DFT results

## HfGeO4(010) surface [Cmmm], 13.3 Å film
DFT-r2SCAN results
computed band gap: 2.0 eV

## ZrScN2(11-20) surface [R-3m], 8.0 Å film
DFT-HSE06 results
computed band gap: 0.0 eV

## Sn2NiAuBa, (100) film, about 9 Å thick (on the ordered crystal's own axes), with Ge for the outermost Sn
DFT-HSE06 results
computed band gap: 0.0 eV

## Pb2CdTe3 [P-3m1]
N12-SX results
computed band gap: 0.5 eV

## ordered Al2Te1.5S1.5 [Cm]
GW (G0W0 from r2SCAN) results
computed band gap: 3.8 eV

## AlHf6As2 [P-62m]
HISS results
computed band gap: 0.0 eV

## Mo2TaCN2(11-20) surface [P-6m2], 8.7 Å film
DFT-HSE06 results
computed band gap: 0.0 eV

## SrCuCrAs2 [I-4m2], (100) surface, 8.0 Å film
DFT-HSE06 results
computed band gap: 0.0 eV

## In2AgSbTe2(110) surface [Cmc21], 13.7 Å film
HISS results
computed band gap: 1.2 eV

## Sn2RhLa6(10-10) surface [P-62m], 7.3 Å film
SOGGA results
computed band gap: 0.0 eV

## BiNbZr2(110) surface [P4/mmm], 10.4 Å film
AM05 results
computed band gap: 0.0 eV

## InAlTe3 [P21/c], (010) surface, 8.1 Å film
DFT-HSE06 results
computed band gap: 2.0 eV